YAl3 (P63/mmc, No. 194), vacant Al site | r2SCAN + dilute-defect thermodynamics (remark: this method missed its lab check on diffusion in compounds) | effective defect formation energy E_f,eff from the local Arrhenius slope of concentration at 300 °C, stoichiometric compound 1.63 eV | apparent defect formation energy at 300 °C, 0.2 at.% excess Al 2.04 eV | apparent defect formation energy at 300 °C, 0.2 at.% excess Y 0.88 eV
AlCu3 (Pmmn, No. 59), interstitial Cu, near-⟨10-1⟩ Cu-Cu split interstitial at the Cu site, cell setting with a < b | r2SCAN + dilute-defect thermodynamics (remark: not checked against measurements) | effective defect formation energy E_f,eff from the local Arrhenius slope of concentration at 300 °C, stoichiometric compound 3.37 eV | apparent defect formation energy at 300 °C, 0.2 at.% excess Al 3.46 eV | apparent defect formation energy at 300 °C, 0.2 at.% excess Cu 3.28 eV
CaAl2 (Fd-3m, No. 227), interstitial Al, Al–Al dumbbell centered on the Al lattice site, lowest-energy dumbbell identified | r2SCAN + dilute-defect thermodynamics (remark: not checked against measurements) | effective defect formation energy E_f,eff from the local Arrhenius slope of concentration at 300 °C, stoichiometric compound 3.18 eV | apparent defect formation energy at 300 °C, 0.2 at.% excess Al 2.74 eV | apparent defect formation energy at 300 °C, 0.2 at.% excess Ca 3.85 eV
AlPt (P213, No. 198), Al-on-Pt antisite | RPBE + dilute-defect thermodynamics (remark: not checked against measurements) | effective defect formation energy E_f,eff from the local Arrhenius slope of concentration at 300 °C, stoichiometric compound 2.16 eV | apparent defect formation energy at 300 °C, 0.2 at.% excess Al 0.00 eV | apparent defect formation energy at 300 °C, 0.2 at.% excess Pt 3.56 eV
ScAl2 (Fd-3m, No. 227), vacant Sc site | PBEsol + dilute-defect thermodynamics (remark: the same calculation in r2SCAN missed its lab check on diffusion in compounds) | effective defect formation energy E_f,eff from the local Arrhenius slope of concentration at 300 °C, stoichiometric compound 2.11 eV | apparent defect formation energy at 300 °C, 0.2 at.% excess Al 1.17 eV | apparent defect formation energy at 300 °C, 0.2 at.% excess Sc 3.06 eV
AlHf (Cmcm, No. 63), interstitial Al, lowest-energy non-dumbbell interstitial found, in an open site | PBEsol + dilute-defect thermodynamics (remark: not checked against measurements) | effective defect formation energy E_f,eff from the local Arrhenius slope of concentration at 300 °C, stoichiometric compound 3.09 eV | apparent defect formation energy at 300 °C, 0.2 at.% excess Al 2.51 eV | apparent defect formation energy at 300 °C, 0.2 at.% excess Hf 3.68 eV
VSi2 (P6222, No. 180), vacant Si site | r2SCAN + dilute-defect thermodynamics (remark: this method missed its lab check on diffusion in compounds) | effective defect formation energy E_f,eff from the local Arrhenius slope of concentration at 300 °C, stoichiometric compound 2.16 eV | apparent defect formation energy at 300 °C, 0.2 at.% excess Si 3.20 eV | apparent defect formation energy at 300 °C, 0.2 at.% excess V 1.47 eV
LuAl3 (Pm-3m, No. 221), Lu_Al–Al_i defect pair, most stable configuration found | r2SCAN + dilute-defect thermodynamics (remark: not checked against measurements) | effective defect formation energy E_f,eff from the local Arrhenius slope of concentration at 300 °C, stoichiometric compound 3.69 eV | apparent defect formation energy at 300 °C, 0.2 at.% excess Al 4.99 eV | apparent defect formation energy at 300 °C, 0.2 at.% excess Lu 2.00 eV
NbSi2 (P6222), Nb vacancy | PBEsol + dilute-defect thermodynamics (remark: the same calculation in r2SCAN missed its lab check on diffusion in compounds) | effective defect formation energy E_f,eff from the local Arrhenius slope of concentration at 300 °C, stoichiometric compound 2.50 eV | apparent defect formation energy at 300 °C, 0.2 at.% excess Nb 4.74 eV | apparent defect formation energy at 300 °C, 0.2 at.% excess Si 0.35 eV
Al3Pd2 (P-3m1, No. 164), vacant Al site, Wyckoff multiplicity 2, site symmetry 3m. | PBEsol + dilute-defect thermodynamics (remark: the same calculation in r2SCAN missed its lab check on diffusion in compounds) | effective defect formation energy E_f,eff from the local Arrhenius slope of concentration at 300 °C, stoichiometric compound 2.41 eV | apparent defect formation energy at 300 °C, 0.2 at.% excess Al 2.66 eV | apparent defect formation energy at 300 °C, 0.2 at.% excess Pd 2.10 eV
RuAl (Pm-3m), Al vacancy | PBEsol + dilute-defect thermodynamics (remark: the same calculation in r2SCAN missed its lab check on diffusion in compounds; uses lower magnetic states in which it wasn't relaxed) | effective defect formation energy E_f,eff from the local Arrhenius slope of concentration at 300 °C, stoichiometric compound 3.43 eV | apparent defect formation energy at 300 °C, 0.2 at.% excess Al 4.00 eV | apparent defect formation energy at 300 °C, 0.2 at.% excess Ru 2.86 eV
Al2Cu (I4/mcm, No. 140), vacant Cu site | RPBE + dilute-defect thermodynamics (remark: the same calculation in r2SCAN missed its lab check on diffusion in compounds) | effective defect formation energy E_f,eff from the local Arrhenius slope of concentration at 300 °C, stoichiometric compound 0.77 eV | apparent defect formation energy at 300 °C, 0.2 at.% excess Al 0.39 eV | apparent defect formation energy at 300 °C, 0.2 at.% excess Cu 1.16 eV
Al3Zr4 (P6/mmm, No. 191), Al-on-Zr antisite, Wyckoff site with 2 equivalent positions per conventional cell, point symmetry 6mm | RPBE + dilute-defect thermodynamics (remark: not checked against measurements) | effective defect formation energy E_f,eff from the local Arrhenius slope of concentration at 300 °C, stoichiometric compound 1.46 eV | apparent defect formation energy at 300 °C, 0.2 at.% excess Al 0.04 eV | apparent defect formation energy at 300 °C, 0.2 at.% excess Zr 2.88 eV
Al6Re (Cmcm), interstitial Re, Re-Al dumbbell on Al's site, oriented about ⟨-112⟩ | r2SCAN + dilute-defect thermodynamics (remark: not checked against measurements) | effective defect formation energy E_f,eff from the local Arrhenius slope of concentration at 300 °C, stoichiometric compound 2.79 eV | apparent defect formation energy at 300 °C, 0.2 at.% excess Al 3.86 eV | apparent defect formation energy at 300 °C, 0.2 at.% excess Re 1.13 eV
ZrAl3 (Pm-3m, No. 221), vacant Zr site | r2SCAN + dilute-defect thermodynamics (remark: this method missed its lab check on diffusion in compounds) | effective defect formation energy E_f,eff from the local Arrhenius slope of concentration at 300 °C, stoichiometric compound 0.67 eV | apparent defect formation energy at 300 °C, 0.2 at.% excess Al 0.00 eV | apparent defect formation energy at 300 °C, 0.2 at.% excess Zr 1.46 eV
LuAl2 (Fd-3m, No. 227), interstitial Al, lowest-energy non-dumbbell interstitial found, in an open site | PBEsol + dilute-defect thermodynamics (remark: not checked against measurements) | effective defect formation energy E_f,eff from the local Arrhenius slope of concentration at 300 °C, stoichiometric compound 3.83 eV | apparent defect formation energy at 300 °C, 0.2 at.% excess Al 3.33 eV | apparent defect formation energy at 300 °C, 0.2 at.% excess Lu 4.33 eV
Al3Ni5 (Cmmm, No. 65), vacant Ni site, mult. 2, site sym. mmm, cell with a < b | RPBE + dilute-defect thermodynamics (remark: the same calculation in r2SCAN missed its lab check on diffusion in compounds) | effective defect formation energy E_f,eff from the local Arrhenius slope of concentration at 300 °C, stoichiometric compound 1.24 eV | apparent defect formation energy at 300 °C, 0.2 at.% excess Al 1.09 eV | apparent defect formation energy at 300 °C, 0.2 at.% excess Ni 1.40 eV
TaSi2 (P6222), Ta vacancy | PBEsol + dilute-defect thermodynamics (remark: the same calculation in r2SCAN missed its lab check on diffusion in compounds) | effective defect formation energy E_f,eff from the local Arrhenius slope of concentration at 300 °C, stoichiometric compound 2.10 eV | apparent defect formation energy at 300 °C, 0.2 at.% excess Si -0.02 eV | apparent defect formation energy at 300 °C, 0.2 at.% excess Ta 4.23 eV
Al3Cu2 (P-3m1, No. 164), vacant Al site, Wyckoff multiplicity 2, site symmetry 3m. | PBEsol + dilute-defect thermodynamics (remark: the same calculation in r2SCAN missed its lab check on diffusion in compounds) | effective defect formation energy E_f,eff from the local Arrhenius slope of concentration at 300 °C, stoichiometric compound 0.74 eV | apparent defect formation energy at 300 °C, 0.2 at.% excess Al 0.76 eV | apparent defect formation energy at 300 °C, 0.2 at.% excess Cu 0.72 eV
Al2Ti (Cmmm), Al on Ti's site, with the a axis shorter than b | r2SCAN + dilute-defect thermodynamics (remark: not checked against measurements; uses lower magnetic states in which it wasn't relaxed) | effective defect formation energy E_f,eff from the local Arrhenius slope of concentration at 300 °C, stoichiometric compound 1.16 eV | apparent defect formation energy at 300 °C, 0.2 at.% excess Al 0.00 eV | apparent defect formation energy at 300 °C, 0.2 at.% excess Ti 2.33 eV
Hf2Si (I4/mcm, No. 140), Si-on-Hf antisite | r2SCAN + dilute-defect thermodynamics (remark: not checked against measurements) | effective defect formation energy E_f,eff from the local Arrhenius slope of concentration at 300 °C, stoichiometric compound 2.70 eV | apparent defect formation energy at 300 °C, 0.2 at.% excess Hf 6.63 eV | apparent defect formation energy at 300 °C, 0.2 at.% excess Si 0.00 eV
AlMo3 (Pm-3n, No. 223), Al-on-Mo antisite | PBEsol + dilute-defect thermodynamics (remark: not checked against measurements) | effective defect formation energy E_f,eff from the local Arrhenius slope of concentration at 300 °C, stoichiometric compound 1.35 eV | apparent defect formation energy at 300 °C, 0.2 at.% excess Al 0.00 eV | apparent defect formation energy at 300 °C, 0.2 at.% excess Mo 2.70 eV
AlSc (Pm-3m, No. 221), Al-on-Sc antisite | PBEsol + dilute-defect thermodynamics (remark: not checked against measurements) | effective defect formation energy E_f,eff from the local Arrhenius slope of concentration at 300 °C, stoichiometric compound 0.99 eV | apparent defect formation energy at 300 °C, 0.2 at.% excess Al 0.00 eV | apparent defect formation energy at 300 °C, 0.2 at.% excess Sc 1.94 eV
Ti5Si3 (P63/mcm, No. 193), vacant Ti site, 6-fold m2m site | RPBE + dilute-defect thermodynamics (remark: the same calculation in r2SCAN missed its lab check on diffusion in compounds) | effective defect formation energy E_f,eff from the local Arrhenius slope of concentration at 300 °C, stoichiometric compound 3.24 eV | apparent defect formation energy at 300 °C, 0.2 at.% excess Si 2.36 eV | apparent defect formation energy at 300 °C, 0.2 at.% excess Ti 3.79 eV
NbAl3 (I4/mmm, No. 139), vacant Al site, D0_22 structure, Wyckoff multiplicity 4, site symmetry -4m2 | PBEsol + dilute-defect thermodynamics (remark: the same calculation in r2SCAN missed its lab check on diffusion in compounds) | effective defect formation energy E_f,eff from the local Arrhenius slope of concentration at 300 °C, stoichiometric compound 2.37 eV | apparent defect formation energy at 300 °C, 0.2 at.% excess Al 2.95 eV | apparent defect formation energy at 300 °C, 0.2 at.% excess Nb 1.93 eV
Ru2Si (Pnma, No. 62), vacant Si site | r2SCAN + dilute-defect thermodynamics (remark: this method missed its lab check on diffusion in compounds) | effective defect formation energy E_f,eff from the local Arrhenius slope of concentration at 300 °C, stoichiometric compound 2.81 eV | apparent defect formation energy at 300 °C, 0.2 at.% excess Ru 2.10 eV | apparent defect formation energy at 300 °C, 0.2 at.% excess Si 3.52 eV
LaSi2 (I41/amd, No. 141), interstitial Si, lowest-energy non-dumbbell interstitial found, in an open site | r2SCAN + dilute-defect thermodynamics (remark: not checked against measurements) | effective defect formation energy E_f,eff from the local Arrhenius slope of concentration at 300 °C, stoichiometric compound 2.57 eV | apparent defect formation energy at 300 °C, 0.2 at.% excess La 3.32 eV | apparent defect formation energy at 300 °C, 0.2 at.% excess Si 2.19 eV
Al3Os2 (I4/mmm, No. 139), vacant Al site, Wyckoff site with 4 equivalent positions per conventional cell, point symmetry 4mm | r2SCAN + dilute-defect thermodynamics (remark: this method missed its lab check on diffusion in compounds; uses lower magnetic states in which it wasn't relaxed) | effective defect formation energy E_f,eff from the local Arrhenius slope of concentration at 300 °C, stoichiometric compound 2.53 eV | apparent defect formation energy at 300 °C, 0.2 at.% excess Al 3.07 eV | apparent defect formation energy at 300 °C, 0.2 at.% excess Os 2.00 eV
CaSi2 (R-3m, No. 166), interstitial Si, near-⟨010⟩ Si-Si split interstitial on the Si site | r2SCAN + dilute-defect thermodynamics (remark: not checked against measurements) | effective defect formation energy E_f,eff from the local Arrhenius slope of concentration at 300 °C, stoichiometric compound 2.41 eV | apparent defect formation energy at 300 °C, 0.2 at.% excess Ca 3.40 eV | apparent defect formation energy at 300 °C, 0.2 at.% excess Si 1.92 eV
VAl3 (I4/mmm, No. 139), vanadium-on-Al antisite, TiAl3 prototype (D022), site multiplicity 2, site point group 4/mmm | PBEsol + dilute-defect thermodynamics (remark: not checked against measurements) | effective defect formation energy E_f,eff from the local Arrhenius slope of concentration at 300 °C, stoichiometric compound 1.26 eV | apparent defect formation energy at 300 °C, 0.2 at.% excess Al 2.95 eV | apparent defect formation energy at 300 °C, 0.2 at.% excess V 0.00 eV
RhSi (P213, No. 198), interstitial Rh, lowest-energy non-dumbbell interstitial found, in an open site | RPBE + dilute-defect thermodynamics (remark: not checked against measurements) | effective defect formation energy E_f,eff from the local Arrhenius slope of concentration at 300 °C, stoichiometric compound 3.74 eV | apparent defect formation energy at 300 °C, 0.2 at.% excess Rh 2.73 eV | apparent defect formation energy at 300 °C, 0.2 at.% excess Si 4.76 eV
AlRh (Pm-3m, No. 221), interstitial Al, Al-Rh dumbbell on the Rh site, approximately along ⟨1-10⟩ | r2SCAN + dilute-defect thermodynamics (remark: not checked against measurements) | effective defect formation energy E_f,eff from the local Arrhenius slope of concentration at 300 °C, stoichiometric compound 8.08 eV | apparent defect formation energy at 300 °C, 0.2 at.% excess Al 7.24 eV | apparent defect formation energy at 300 °C, 0.2 at.% excess Rh 8.92 eV